Computed values

Task: estimate the PET-OMat-S (machine-learned potential) result for a neutral Ga vacancy in In2GaTe2Se [I4mm] (30-atom cell, from the pure elements).
Answer: formation energy E_f 0.26 eV

Q: What does HSE06 give for the neutral point defect Ar_i in hexagonal Nb2GaN [P63/mmc] (pure-element reservoirs, 32-atom supercell) (remark: doubtful: it includes the strain energy of another functional's geometry)?
A: The formation energy E_f is 8.59 eV.